Cu impurity at the Σ5 (310)[001] symmetric tilt grain boundary in face-centered cubic Ir, X_Ir substitutional at the GB, distance to GB plane 0.6 Å, one X atom per 0.94 nm² by r2SCAN (remark: this method missed its lab check) → segregation energy from a substitutional site in bulk Ir (negative if bound) 0.07 eV
gaseous AsOBr3⁺, doublet, cation of: tribromooxoarsenic by ωB97X-D3(BJ) → Hirshfeld charge on the As atom 0.49 e, Hirshfeld charge on the O atom -0.05 e, least positive Hirshfeld charge on one Br atom 0.18 e, most positive Hirshfeld charge on one Br atom 0.20 e, Hirshfeld spin population on the As atom 0.03, Hirshfeld spin population on the O atom 0.89
orthorhombic HfO2 (hafnium(IV) oxide) (Pca21), nitrogen on the oxygen site, charge 0, spin 1/2, on the O site with 3 Hf at a mean 2.10 Å, about C1 symmetry, nucleus: Hf with 6 O at 2.04 to 2.27 Å and 1 N at 2.18 Å, 2.18 Å from the atom with the most spin by r2SCAN on HSE06 geometries (remark: the electron may be partly the host's own) → net spin on the atom (in its Voronoi cell) -0.007 electrons
α-cristobalite SiO2 cut along the (101) plane and hydroxylated to 4.9 Q³ Si–OH groups per nm², etch step (*O)3Si(OCH3) + H2O(g) → (*O)3Si(OH) + CH3OH(g) (H2O replacing OCH3), 1.63 nm² surface cell by rev-vdW-DF2//r2SCAN+rVV10 (remark: not checked against measurements) → adsorption energy before reaction (negative if bound) -0.67 eV, reaction energy (from the separated reactants to the separated products) 0.15 eV, reaction energy (from the separated reactants to the separated products, at the best site found) 0.05 eV, reaction energy (from the separated reactants to the adsorbed products, before desorption) -0.49 eV, desorption energy of the gaseous product 0.63 eV
In-Ga-Zn oxide (amorphous, 3:1:1 metal atomic ratio), Zn atom (bonded to 3 O and 1 H; to 4 O without the defect; 2.05 Å from the defect) at an O vacancy holding two H (charge +2; as one H on metal and a hydroxyl; the missing O was bonded to 2 In and 2 Zn; nearest metals In at 2.0 Å, Zn at 2.2 Å, In at 2.4 Å, Zn at 2.7 Å and Zn at 3.1 Å) by HSE06 on r2SCAN geometries (remark: such values missed their lab check; a learned potential made the glass) → quadrupole coupling C_Q of ⁶⁷Zn 36.8 MHz
additional H atom in a-MoN, in one cell, at the most stable site, with nearby atoms N 1.03, Mo 2.48, N 2.61 Å away, without zero-point energy by PBEsol on rescaled r2SCAN geometries (remark: not checked against measurements; a learned potential made the glass) → solution energy at the most stable site (per atom, from H2 gas) -0.45 eV
gas-phase dissociation ZnMe(NEtMe)⁻ → Zn(NEtMe)⁻ + CH3 by ωB97M-V//ωB97X-D3(BJ) (remark: not checked against measurements; the ion is at best metastable) → dissociation energy at 0 K 1.53 eV
bare Mo(110) versus hydroxylated monoclinic ZrO2(-111), with 4.5 bridging OH per nm², initial uptake of MoOF4 with no inhibitor, precursor supplied at 10 Pa by transition-state theory on rev-vdW-DF2//r2SCAN+rVV10 (no better than guessing on published processes) (remark: this method missed its lab check on sticking probabilities; first steps on ideal surfaces, not a film's selectivity; this approach missed its lab check on selectivity; uptake on Mo(110) may be too high; uptake on ZrO2 may be too high) → log10 of the uptake rate on Mo(110) over that on ZrO2 (250 °C) 0.0, log10 of the uptake rate on Mo(110) over that on ZrO2 (400 °C) 0.0, log10 of the uptake rate on Mo(110) over that on ZrO2 (550 °C) 0.0
Cu(111) (clean surface), I atom (bonded to Hf, and to 3 Cu of the surface; one of 2 alike) of intact adsorbed HfI4, coverage 1.14 × 10¹⁴ cm⁻² by PBEsol ΔSCF on r2SCAN+rVV10 geometries (remark: its lab check passed, but had no case like this) → core-level I 3d5/2 binding energy (from the Fermi level, calibrated to one measured line) 619.87 eV
one adsorbed Al atom at a close-packed step edge of Al(100) by RPBE (remark: the same calculation in r2SCAN+rVV10 missed its lab check on barriers) → hopping barrier on the upper terrace 0.524 eV, hopping barrier along the step's foot 0.259 eV, barrier for descending the step by a hop, from its upper edge 0.663 eV, Ehrlich-Schwoebel barrier by a hop (descent saddle less terrace saddle) 0.141 eV, barrier for descending the step by exchange, from its upper edge 0.322 eV, Ehrlich-Schwoebel barrier by exchange (descent saddle less terrace saddle) -0.200 eV
Mo(110) bearing 0.9 terrace F per nm², etch step *MoF5 + *F → MoF6(g) (the Mo is an adatom, and takes F from the terrace), 1.12 nm² surface cell by RPBE//r2SCAN+rVV10 (remark: not checked against measurements; the initial surface has a lower form) → reaction energy (to the separated products) 2.65 eV, reaction energy (to the adsorbed product in its lowest form found) 1.24 eV
silicon-rich hydrogenated amorphous silicon nitride (SiN:H) with 13% H (modelled as Si52N56H16), reaction Si-H + HF → Si-F + H2 of one molecule with one Si-H bond, at one 1.47 Å bond picked as typical, with the attacked Si bonded to 1 H and 3 N, and the leaving H to 1 Si by transition-state theory on r2SCAN+rVV10 (remark: not checked against measurements; the glass is a bond-switching model; no tunnelling or back reaction) → log10 of the prefactor in s⁻¹ (including the zero-point term, 25 °C) 14.2, log10 of the rate constant in s⁻¹ (once the molecule is beside the bond, 400 °C) 6.7, log10 of the rate per bond in s⁻¹ (in equilibrium with the gas at 1 bar, 400 °C) -2.0, log10 of the prefactor in s⁻¹ (including the zero-point term, 400 °C) 13.4, log10 of the rate constant in s⁻¹ (once the molecule is beside the bond, 900 °C) 9.3, log10 of the rate per bond in s⁻¹ (in equilibrium with the gas at 1 bar, 900 °C) 1.3
Ru(0001)-p(2×2)-O (θ = 1/4, hcp sites), O atom (bonded to 3 Ru of the surface) of adsorbed atomic O, coverage 0.99 × 10¹⁴ cm⁻² by r2SCAN on r2SCAN+rVV10 geometries (remark: a bond of the surface opens) → Bader charge of O (ground state) -0.84 e, Bader charge of O (with the core hole, counting its charge) -0.64 e, adsorbate's gain of Bader electrons with the core hole (which overstates the charge transfer) 0.80
AlH(CH3)I adsorbed on Al-terminated theta-CuAl2(001) by rev-vdW-DF2 (remark: this method missed its lab check on binding energies) → harmonic free energy of adsorption at 10 Pa (200 °C) -0.52 eV, harmonic free energy of adsorption at 10 Pa (300 °C) -0.25 eV, harmonic free energy of adsorption at 10 Pa (400 °C) 0.01 eV
the aqueous oxidation of the Si-H bond of Si(SiH3)(NH2)(OH)-H (a cluster model of silicon with nitrogen) by H2O2, 3 further explicit waters, etchant at 1 mol/L, multistep oxidation by DLPNO-CCSD(T)/CBS//B3LYP-D4 plus ωB97M-V/SMD solvation (remark: this method missed its lab check) → Gibbs energy of the reactant complex relative to the separated reactants (25 °C) 36.1 kJ/mol, Gibbs energy of the first transition state relative to the separated reactants (Si-O forms and H transfer, 25 °C) 70.6 kJ/mol, Gibbs energy of the first intermediate relative to the separated reactants (adduct, 25 °C) 65.4 kJ/mol, Gibbs energy of the second transition state relative to the separated reactants (3 H transfers, 25 °C) 76.5 kJ/mol, Gibbs energy of the second intermediate relative to the separated reactants (adduct, 25 °C) -9.3 kJ/mol, Gibbs energy of the third transition state relative to the separated reactants (H-O forms, Si-H breaks, O-O breaks and 2 H transfers, 25 °C) 61.5 kJ/mol
H2O adsorbed on unsupported graphene, molecular adsorbate, areal density 0.77 nm⁻² by RPBE-D3//r2SCAN+rVV10 → adsorption energy (negative if bound) -0.13 eV
Si-N scission by HF with H3O⁺ (aqueous, H-rich nitride or polysilazane cluster model SiH2(NH2)-NHSiH3), associative mechanism, 3 additional explicit waters, preformed etchant complex at 1 mol/L by ωB97M-V/SMD//B3LYP-D4 (remark: this method missed its lab check; no saddle was found, so a constrained structure stands in for it) → electronic energy of the first transition state relative to the separated reactants (Si-O forms) -67.6 kJ/mol, electronic energy of the fifth transition state relative to the separated reactants (Si-N breaks) -141.8 kJ/mol
Rh(111) bearing 4.0 terrace F per nm², etch step *RhF3 + *F → RhF4(g) (the Rh is an adatom, and takes F from the terrace), 0.99 nm² surface cell by RPBE//r2SCAN+rVV10 (remark: not checked against measurements; its electronic state is in doubt; r2SCAN+rVV10's magnetism here may be an artefact; the open-shell product is less sure) → reaction energy (to the separated products) 2.11 eV, desorption energy of the gaseous product 2.11 eV, desorption energy of the gaseous product (from its lowest adsorbed form found) 2.22 eV
gas-phase reaction ScCl3(py) → ScCl3 + pyridine, py: pyridine by a collision-limit estimate on ωB97M-V//PBE0-D3(BJ) (remark: not checked against measurements) → log10 of an upper bound on the high-pressure rate constant in s⁻¹ (200 °C) -1.0, log10 of an upper bound on the high-pressure rate constant in s⁻¹ (300 °C) 2.2, log10 of an upper bound on the high-pressure rate constant in s⁻¹ (400 °C) 4.5
O vacancy in the vicinity of the a-InGaZnO4/a-SiO2 interface (model no. 2), 1.2 Å into the amorphous InGaZnO4 from interface 1, total charge 0, reaction: the O vacancy + H2 → 2 H on its cations by r2SCAN+rVV10 + transition-state theory with a kT/h prefactor (remark: one path at one site in one model; the products have a lower arrangement; not checked against measurements) → log10 of the zero-point-corrected reverse rate per second (at 125 °C) 3.8, log10 of the zero-point-corrected reverse rate per second (at 400 °C) 7.7
In-Ga-Zn oxide (amorphous, 4:1:1 metal atomic ratio), In atom (bonded to 6 O; 3.82 Å from the defect) at an O vacancy holding one H (charge +1; as H on metal; the missing O was bonded to 4 In; nearest metals In at 2.0 Å, In at 2.1 Å, In at 2.2 Å, In at 2.8 Å and In at 3.7 Å) by LAK on r2SCAN geometries (remark: such values missed their lab check, which had only other elements; a learned potential made the glass) → quadrupole coupling C_Q of ¹¹⁵In 124 MHz
(3NH2 + NH3)/AlN(0001) with one adsorbate on each top-layer Al, surface N atom (bonded to 2 H and Al, and to Hf of the adsorbate; donating 2 H bonds to N; 0.1 Å below the adsorbate-free surface's top heavy atom; one of 3 alike) beside intact adsorbed HfCl4, coverage 1.00 × 10¹⁴ cm⁻² by r2SCAN on r2SCAN+rVV10 geometries (remark: the slab has an unscreened polarization field) → Bader charge of N (ground state) -1.58 e, Bader charge of N (with the core hole, counting its charge) -1.41 e, range of the initial-state N 1s shifts over the like atoms (highest less lowest) 0.20 eV
Mg-substituted polar orthorhombic Hf0.5Zr0.5O2 with Mg on 3.12% of cation sites and 1.56% of the O sites vacant to compensate it, in-plane lattice fixed to the polar phase's (111) plane at -2% biaxial strain, most stable orientation of this phase, one Zr16Hf15MgO63 special quasirandom structure by r2SCAN+rVV10 (remark: not checked against measurements) → energy relative to the polar Pca21 film 0.0 meV per formula unit
prereaction complex for the ligand exchange MoCl4(g) + SiH3N(CH3)2(g) → Mo(N(CH3)2)Cl3(g) + SiH3Cl(g), S = 1 by PBE0-D3(BJ)//ωB97X-D3(BJ) (remark: not checked against measurements) → enthalpy at 298 K relative to the separated reactants -82.5 kJ/mol
gas-phase dissociative electron attachment e⁻ + InCl2(dmae) → InCl2 + dmae⁻, dmae: 2-dimethylaminoethoxo by PBE0-D3(BJ)//ωB97X-D3(BJ) (remark: not checked against measurements) → thermochemical threshold energy at 0 K 2.13 eV
SiH3N(CH3)2 on the Si-terminated IrSi(011) surface (axes b < a < c) by rev-vdW-DF2 (remark: a pose with a barely broken bond is lower; some starts fell apart, so it may be short-lived) → shortest bond from adsorbate N to surface Si 1.99 Å, C-N bond length within the adsorbate 1.50 Å, N-Si bond length within the adsorbate 1.84 Å, longest Si-H bond length within the adsorbate 1.50 Å
the gas-phase dissociative ionization e⁻ + CrO2Br2 → CrOBr2 + O⁺ + 2 e⁻ by PBE0-D3(BJ)//ωB97X-D3(BJ) (remark: not checked against measurements; the double hybrid and the other functionals disagree) → thermochemical threshold energy at 0 K 17.43 eV
Si0.5Ge0.5(100)-(2×1), with one H on each dimer atom, etch step (*Ge)(*GeH)(*Si)SiF + HF(g) → (*Ge)(*GeH)SiF2 + *SiH (HF breaking the Si-Si back bond), at the Si that starts bonded to F at 1.61, Si at 2.36, Ge at 2.40 and Ge at 2.46 Å, whose 2.36 Å bond breaks, 1.22 nm² cell by RPBE//r2SCAN+rVV10 (remark: not checked against measurements; one random arrangement of the alloy) → adsorption energy before reaction (negative if bound) -0.06 eV, reaction energy (from the separated reactants to the product) -0.49 eV
vacuum-separated Hf0.5Zr0.5O2 (101) slab containing 5 cation layers and constructed from the monoclinic structure (space group P21/c), clean surfaces, Hf and Zr occupying alternate lattice planes by r2SCAN+rVV10 (remark: not checked against measurements; the k-mesh can miss a band edge) → electron affinity (from the bulk band edge, face with the higher vacuum level) 3.03 eV, electron affinity (from the bulk band edge, face with the lower vacuum level) 2.33 eV
tetragonal Mo5Si3 (pentamolybdenum trisilicide) (I4/mcm), carbon on the silicon site, Si site with multiplicity 4 and Wyckoff letter a by RPBE + defect scattering theory (remark: not checked against measurements) → residual resistivity in the dilute limit (averaged over directions) 12.6 μΩ cm per at.%
the aqueous oxidation of the In-As bond of In(OH)2(H2O)-AsH2 (a cluster model of InAs) by Br2, 3 further explicit waters, etchant at 1 mol/L, an alternative to the lowest path found, multistep oxidation by r2SCAN-D4/SMD//B3LYP-D4 (remark: this method missed its lab check; rough, as a constrained structure stands in for a saddle; the metal has fewer neighbors than in many solids, so may react far more easily than its film; the metal may hold too few waters; ωB97M-V's barriers on metals are below measured ones) → Gibbs energy barrier at 25 °C (largest rise from the reactants or any minimum reached first) 25.7 kJ/mol
Sc(MeCp)2 adsorbed on Sc/Si-terminated ScSi(010) (axes c < a < b) by rev-vdW-DF2 → shortest bond from adsorbate Sc to surface Si 2.79 Å, shortest bond from adsorbate Sc to surface Sc 3.51 Å, shortest bond from adsorbate C to surface Sc 2.56 Å, shortest bond from adsorbate H to surface Sc 2.17 Å, longest Sc-C bond length within the adsorbate 2.54 Å, longest C-C bond length within the adsorbate 1.50 Å